DFT results

Task: estimate the PBEsol result for a (110) slab of L10 CoNi (thickness t = 6.9 Å).
Answer: WF 4.8 eV

As measured, VSi2 (P6222) has a work function of 3.2 eV (298 K).
Q: What does PBEsol give for a (0001) slab of C40 VSi₂ (thickness t = 6.3 Å)?
A: The WF is 4.2 eV.

Measurements on ZrSi2 (Cmcm) find a work function of 3.95 eV.
Q: What does LDA give for a (001) slab of C49 ZrSi₂ (thickness t = 3.7 Å)?
A: The WF is 4.4 eV.

Task: estimate the PBEsol result for the (100) surface of NbP2 (space group C2/m) (11.6 Å film).
Answer: WF 3.7 eV

Task: estimate the PBE result for a 2D sheet of tetragonal Ta₄SeS (space group P4mm) (thickness 1 layer) (remark: doubtful).
Answer: WF 3.6 eV

Task: estimate the PBE result for a (100) slab of monoclinic NbMo₅ (space group P2/m) (thickness t = 8.3 Å).
Answer: WF 4.0 eV

Task: estimate the PBE result for a (0001) slab of Pt₂Rh (~14 Å slab cut parallel to the {111} planes of the cubic parent structure).
Answer: WF 5.6 eV

Task: estimate the WC result for a (111) slab of YIn₃ (thickness ≈ 10 Å, Mg substituted for the outermost In).
Answer: WF 3.0 eV

Q: What does PBE give for a (001) slab of orthorhombic Fe₂Ni₃ (space group Immm) (thickness t = 12.7 Å)?
A: The WF is 4.4 eV.

Q: What does PBEsol give for a (110) slab of orthorhombic TiTaSi₄ (space group F222) (thickness t = 8.3 Å)?
A: The WF is 4.3 eV.

Task: estimate the LDA result for a (010) slab of monoclinic CoNi₂Al₃ (space group P2₁/m) (thickness t = 8.0 Å).
Answer: WF 4.9 eV

Task: estimate the LDA result for a (001) film of ZrC (about 9 Å thick, with Hf for the outermost Zr).
Answer: WF 4.4 eV